InGaZnO₄ quenched into the amorphous state at 270 K ps⁻¹, In atom (neighbours O at 2.09, 2.12, 2.21, 2.26 and 2.27 Å; nearest metal Ga at 2.93 Å; 2.42 Å from the defect) at an O vacancy holding one H (charge 0; as H on metal; the missing O was bonded to 1 In, 1 Ga and 2 Zn; nearest metals Ga at 1.8 Å, Zn at 2.1 Å, In at 2.4 Å, Zn at 2.6 Å and Ga at 2.6 Å) by LAK on r²SCAN geometries (remark: not checked against measurements; a learned potential made the glass; the isotropic part lacks core polarization; this form is never the stable one in HSE06) => ¹¹⁵In isotropic hyperfine coupling constant 1540 MHz, ¹¹⁵In HFCC (smallest-magnitude principal component) 1459 MHz, ¹¹⁵In A-tensor principal value (middle by absolute value) 1463 MHz, ¹¹⁵In hyperfine interaction along the principal axis of strongest coupling 1698 MHz